formula & symmetry & case & experiment & theory & remark & surface energy σ [J m⁻²] \\
\hline
CrB-type calcium monosilicide(001) surface & - & 7.8 Å thick film & - & PW91 & doubtful: it includes the strain energy of another functional's geometry & 0.8 \\
SrPd₂BiP(110) surface & I4mm & 8.9 Å thick film & - & DFT (r2SCAN) & doubtful: the cells may differ in a second way, such as a distortion that only some of them made, so their differences needn't come from the stated change & 0.6 \\
Cd₂HgSeTe₂(112̄0) surface & P3m1 & 6.8 Å thick film & - & DFT (r2SCAN) & - & 0.2 \\
Ge₂SiN₄(010) surface & P2₁/m & 7.6 Å thick film & - & PW91 & doubtful: it includes the strain energy of another functional's geometry & 2.1 \\
silica(100) surface & P2₁ & 4.4 Å thick film & SiO2 (phase not stated): mean surface energy 0.307 J/m² (silica) & revTPSS & doubtful: it includes the strain energy of another functional's geometry & 0.5 \\
herzenbergite (tin monosulfide) & - & (010) facet, 8.1 Å thick film & - & revPBE & doubtful: it includes the strain energy of another functional's geometry & 0.2 \\
TiNi₂AuZn₂(110) surface & P4mm & 8.4 Å thick film & - & revPBE & - & 1.6 \\
tetragonal hafnium oxide(100) surface & - & 5.4 Å thick film & - & DFT (LDA) & doubtful: it includes the strain energy of another functional's geometry & 2.3 \\
ordered Cs₀.₅Na₀.₅F(112̄0) surface & R3̄m & 3.8 Å thick film & - & DFT (PBEsol) & - & 0.2 \\
ordered InAs₀.₈Sb₀.₂(100) surface & I4̄m2 & 8.8 Å thick film & - & DFT (LDA) & doubtful: it includes the strain energy of another functional's geometry & 0.6 \\
Si₂CGe(110) surface & Pmc2₁ & 9.0 Å thick film & - & DFT (PBE) & - & 0.7 \\
Ag2BrI & R3m & (11-20) surface, 4.5 Å film & - & DFT (PBE) & doubtful: it includes the strain energy of another functional's geometry & 0.0 \\
Ti2AlC MAX phase & P63/mmc & (10-10) surface, 8.0 Å film & - & PET-MAD-S 1.6 (machine-learned potential) & - & 2.8 \\
ordered SnS₀.₅Te₀.₅(112̄0) surface & R3̄m & 4.3 Å thick film & - & DFT (PBE) & doubtful: it includes the strain energy of another functional's geometry & 0.1 \\
ordered Mg₀.₅Zn₀.₅O(110) surface & P4/mmm & 12.7 Å thick film & - & rigid-ion Morse (force field) & - & 1.1 \\
lanthanum copper oxysulfide(100) surface & P4/nmm & 3.9 Å thick film & - & DFT (r2SCAN) & - & 0.8 \\
hcp magnesium(0001) surface & - & 10.3 Å thick film & Mg (P63/mmc): mean surface energy 0.79 J/m² & EAM (force field) & - & 0.4 \\
InAlO₃(112̄0) surface & R3m & 9.7 Å thick film & - & DFT (LDA) & doubtful: it includes the strain energy of another functional's geometry & 1.6 \\
ordered Zr₀.₅Ti₀.₅O₂(010) surface & P2₁2₁2 & 10.3 Å thick film & - & rigid-ion Morse (force field) & - & 1.9 \\
In₅PAs₃Sb(112̄0) surface & R3m & 6.5 Å thick film & - & PET-MAD-S 1.6 (machine-learned potential) & - & 0.6 \\
Cd2AsBr & P3m1 & (11-20) surface, 6.7 Å film & - & PET-OMat-S (machine-learned potential) & - & 0.1 \\
CoNiCu & I4mm & (110) surface, 3.5 Å film & - & MACE-MPA-0 (machine-learned potential) & - & 2.0 \\
ordered AlP₀.₅As₀.₅(112̄0) surface & R3m & 6.0 Å thick film & - & SevenNet-l3i5 (machine-learned potential) & - & 0.8 \\
In₄AlP₄Sb(010) surface & Cm & 8.4 Å thick film & - & DFT (PBEsol) & doubtful: it includes the strain energy of another functional's geometry & 0.6 \\